Calculated properties

At the r2SCAN+SOC level, Y2PdGa2 in C2/m shows a density of states within about 0.2 eV of the Fermi level of 0.597 states/eV per atom.

At the HSE12s+SOC level, a (110)-oriented surface of PtGaGe in F-43m, No. 216 (slab thickness = 6.3 Å) (remark: doubtful) shows a density of states within about 0.2 eV of the Fermi level of 0.327 states/eV per atom.

According to DFT-PBEsol, a (010)-oriented surface of Au6Ag5Ge in C2/m, No. 12 (slab thickness = 8.6 Å) has a density of states within about 0.2 eV of the Fermi level of 0.329 states/eV per atom.

According to HSEsol, FrRbO4 in C2/m, No. 12 has a density of states within about 0.2 eV of the Fermi level of 1.496 states/eV per atom.

At the DFT-r2SCAN level, Ca4FeO5 in I4/m, No. 87 (remark: doubtful: the run may have ended in a false, metastable or unconverged electronic or spin state) shows a density of states within about 0.2 eV of the Fermi level of 0.359 states/eV per atom and a spin polarisation near the Fermi level of -100 %.

According to DFT-PBEsol, ScPd in Cmcm has a density of states within about 0.2 eV of the Fermi level of 0.691 states/eV per atom and a mean Fermi velocity of 4.191 10⁵ m/s.

At the rVV10 level, Zr3Co2PtAl3 in P-62m, No. 189 shows a density of states within about 0.2 eV of the Fermi level of 0.589 states/eV per atom.

According to DFT-HSE06, a (10-10)-oriented surface of TiCu3Al2 in P6_3/mmc, No. 194 (slab thickness = 3.5 Å) has a density of states within about 0.2 eV of the Fermi level of 0.611 states/eV per atom.

At the HSE06+D3(BJ) level, LuHCl in R-3m, No. 166 shows a density of states within about 0.2 eV of the Fermi level of 0.114 states/eV per atom.

At the r2SCAN+D3(BJ)-ATM level, the (110) surface of NbRuCu in I4mm (6.8 Å film) shows a density of states within about 0.2 eV of the Fermi level of 0.761 states/eV per atom.

At the DFT-r2SCAN level, a (001)-oriented surface of epsilon-Cu3Sn in Pmmn, No. 59 (slab thickness = 14.3 Å) shows a density of states within about 0.2 eV of the Fermi level of 0.346 states/eV per atom.

According to HSE12s, Ag4ZnIn2 in C2/m, No. 12 has a density of states within about 0.2 eV of the Fermi level of 0.261 states/eV per atom.

According to DFT-PBEsol, NbMoO4 in I-4m2, No. 119 has a density of states within about 0.2 eV of the Fermi level of 0.264 states/eV per atom, a shear modulus (Hill average) of 109.6 GPa, a Young's modulus (Hill average) of 279.4 GPa, an elastic constant C11 of 705.8 GPa, an elastic constant C12 of 98.03 GPa and an elastic constant C13 of 34.18 GPa.

According to DFT-PBEsol, the (10-10) surface of BaPd2Au in R-3m (6.7 Å film) has a density of states within about 0.2 eV of the Fermi level of 0.419 states/eV per atom.

According to r2SCAN+SOC, a (100)-oriented surface of NbRhAs2 in Pnma, No. 62 (slab thickness = 8.5 Å) has a density of states within about 0.2 eV of the Fermi level of 0.616 states/eV per atom.

At the DFT-PBEsol level, Zr4TiZn in P4/mmm shows a density of states within about 0.2 eV of the Fermi level of 1.179 states/eV per atom, a shear modulus (Hill average) of 33.34 GPa, a Young's modulus (Hill average) of 90.24 GPa, an elastic constant C11 of 146.7 GPa, an elastic constant C12 of 63.02 GPa and an elastic constant C13 of 93.62 GPa.

According to optB86b-vdW, a (10-10)-oriented surface of Fe3As in P6_3/mmc, No. 194 (slab thickness = 8.7 Å) has a density of states within about 0.2 eV of the Fermi level of 0.751 states/eV per atom, a spin polarisation near the Fermi level of -2.85 % and a largest spin moment on one atom of 2.463 μB.

At the HSE12 level, a (110)-oriented surface of La2ZnIn in P4/mmm, No. 123 (slab thickness = 13.3 Å) shows a density of states within about 0.2 eV of the Fermi level of 0.689 states/eV per atom.

At the PBEsol+SOC level, a (001) film of CeTeCl (about 8 Å thick, with O for the outermost Te) shows a density of states within about 0.2 eV of the Fermi level of 2.671 states/eV per atom, a largest spin moment on one atom of 0.994 μB and a largest orbital moment on one atom, in size of 0.940 μB.

According to DFT-r2SCAN, the (110) surface of RhCu4Zn5 in P4/mmm (6.3 Å film) has a density of states within about 0.2 eV of the Fermi level of 0.349 states/eV per atom.

According to DFT-PBEsol, Hf3Pd2NiGaAl2 in Amm2 has a density of states within about 0.2 eV of the Fermi level of 0.343 states/eV per atom, a shear modulus (Hill average) of 73.44 GPa, a Young's modulus (Hill average) of 190.7 GPa, a Poisson's ratio (Hill average) of 0.298, a longitudinal speed of sound in a polycrystal of 4.931 km/s and a transverse speed of sound in a polycrystal of 2.645 km/s.

According to DFT-r2SCAN, the (10-10) surface of Hf2AlB6 in P6/mmm (13.9 Å film) has a density of states within about 0.2 eV of the Fermi level of 0.272 states/eV per atom.

According to DFT-HSE06, a thin (10-11)-oriented layer of Pt2Sn5 (ca. 8 Å thick, outermost tin exchanged for lead) has a density of states within about 0.2 eV of the Fermi level of 0.327 states/eV per atom.

At the SOGGA level, a (001)-oriented surface of ordered Zr0.4Ti0.6C in Immm, No. 71 (slab thickness = 7.9 Å) shows a density of states within about 0.2 eV of the Fermi level of 0.372 states/eV per atom.

At the DFT-PBEsol level, La3In2Ge in P-3m1, No. 164 shows a density of states within about 0.2 eV of the Fermi level of 0.487 states/eV per atom.

At the DFT-HSE06 level, TaVMoC2 in R3m shows a density of states within about 0.2 eV of the Fermi level of 0.509 states/eV per atom.

At the GAM level, a (010)-oriented surface of La6PAs5 in C2/m, No. 12 (slab thickness = 19.4 Å) shows a density of states within about 0.2 eV of the Fermi level of 0.225 states/eV per atom.

At the DFT-PBEsol level, a (111)-oriented surface of Cu3Au-type PuPd3 (slab thickness = 9.3 Å) shows a density of states within about 0.2 eV of the Fermi level of 6.086 states/eV per atom.

At the DFT-HSE06 level, a (10-10)-oriented surface of Mg3RhCu2In3 in P-62m, No. 189 (slab thickness = 19.7 Å) shows a density of states within about 0.2 eV of the Fermi level of 0.339 states/eV per atom.

According to r2SCAN+SOC, a (10-10)-oriented surface of LaScPd2Ga2 in P-3m1, No. 164 (slab thickness = 3.8 Å) (remark: doubtful) has a density of states within about 0.2 eV of the Fermi level of 1.173 states/eV per atom.

At the DFT-PBEsol level, a (100) film of Fe3Ir (about 8 Å thick ({0001} on the underlying hexagonal axes), with Ru for the outermost Fe) shows a density of states within about 0.2 eV of the Fermi level of 1.267 states/eV per atom, a spin polarisation near the Fermi level of 9.33 % and a largest spin moment on one atom of 1.111 μB.

At the GAM level, NiGe2 in Fm-3m, No. 225 shows a density of states within about 0.2 eV of the Fermi level of 0.354 states/eV per atom and a mean Fermi velocity of 8.417 10⁵ m/s.